Calculations on oxygen vacancy near the a-ZrO₂/a-SiO₂ interface (0.3 Å from interface 1 on the amorphous ZrO₂ side) with HSE06 (remark: one site in one model; a metastable level; this method missed its lab check) yield a +1/0 trap level above the valence band edge of amorphous ZrO₂ of 2.47 eV.